Computed values

| compound | symmetry | case | method | remark | result |
|---|---|---|---|---|---|
| zirconium orthosilicate | I4_1/amd | F(O)–N(O) | HSE06 | - | trap level E_t − E_v (+2/+1) 1.14 eV; trap depth E_c − E_t (+2/+1) 5.31 eV; trap level E_t − E_v (+1/0) 2.08 eV; trap depth E_c − E_t (+1/0) 4.37 eV |
| CaCuSn3 | Cmmm | (001) slab, a half layer of CaSn termination above CuSn2 | r2SCAN | - | tensile surface stress τ averaged over in-plane directions 0.8 N/m |
| bixbyite scandia | Ia-3 | S hopping between interstitial positions, doubly negative | HSE06 | In r2SCAN a form with the displaced host atom further from the guest, or the host further rearranged, lies up to 1.1 eV below the lowest compact form | energy barrier for three-dimensional migration 1.71 eV |
| ScMoF6 | Fm-3m | (100) slab, a half layer of F termination above ScMoF4 and 2 F, from the bulk band edges | HSE06 | - | valence band maximum below the vacuum level 7.87 eV |
| LaCuHf2N4 | Cmcm | Mg on Cu's site | r²SCAN with HSE06 band edges | further charges may be stable | trap level E_t − E_v (+1/0) 1.00 eV; trap depth E_c − E_t (+1/0) 0.00 eV |
| FeSnRuO6 | P4_2nm | (001) slab, a half layer of SnO2 termination above FeO2 and, on the other side, a half layer of SnO2 termination above RuO2 | r2SCAN | - | avg. surface energy γ_s 1.87 J/m²; directionally averaged mean tensile surface stress f 1.4 N/m |
| TbNiGa | Pnma | (100) slab, Ga termination above Ni | r2SCAN | - | work function φ 4.42 eV |
| calcium hexafluoroplumbate | Fm-3m | Li(Ca) | r²SCAN with HSE06 band edges | further charges may be stable | emission FWHM at 300 K for electron capture in charge state 0 0.82 eV |
| La6SCl8 | R-3 | - | r²SCAN+rVV10 | - | strain ε of the layer when freed from the bulk -0.7 %; center-to-center distance between adjacent layers in the bulk 9.22 Å; nearest atom-pair distance across the interlayer gap 3.60 Å |
| RuPS | P2_1/c | O(S) | r²SCAN with HSE06 band edges | further charges may be stable | trap level E_t − E_v (0/-1) 0.92 eV; trap depth E_c − E_t (0/-1) 0.32 eV; trap level E_t − E_v (-1/-2) 1.23 eV; trap depth E_c − E_t (-1/-2) 0.00 eV |
| HgZnS2 | P-4m2 | V(Zn) | r²SCAN with HSE06 band edges | further charges may be stable | ZPL for capture of a valence-band hole (initial charge state +1) 0.95 eV; Franck-Condon shift d_FC for capture of a hole by a center of charge +1 1.26 eV |
| parkerite-type Ni3Bi2S2 | - | (110) slab, S termination above 2 Ni | r2SCAN | - | work function φ 5.32 eV |
| SrTeSe2 | Pm | interstitial H, in the growth that favours it most | r²SCAN+rVV10 with HSE06 band edges | - | E_form at the VBM (q = +1) 0.78 eV; E_form at the VBM (q = 0) 1.71 eV |
| BiSbSe3 | Pnma | (001) surface, ending in Se over Sb, from the bulk band edges | r²SCAN+rVV10 | - | conduction band minimum below the vacuum level 4.45 eV |
| CaRu2GeP | I4mm | (001) slab, a half layer of Ca termination above Ge | r2SCAN | - | work function φ 2.14 eV |
| VSb2O5 | Pnma | (001) slab, a half layer of O termination above a half layer of Sb, a half layer of V, a half layer of O, a half layer of O, O, a half layer of O, a half layer of V, a half layer of Sb, 2 Sb, V, 2 O, a half layer of O and 4 O, from the bulk band edges | r²SCAN+U | - | valence band maximum below the vacuum level 5.47 eV |